GGA-PBEsol run on Be3ZnSe4 (P-43m, #215), at 8 GPa finished: volume per atom = 17 Å³/atom
HSE run on alpha-SnS (remark: doubtful: the result may owe much to the strain of another method's geometry) finished: calculated E_gap = 1.3 eV [experiment: band gap = 1.11 eV (orthorhombic, single crystal, 77 K, indirect, optical absorption)]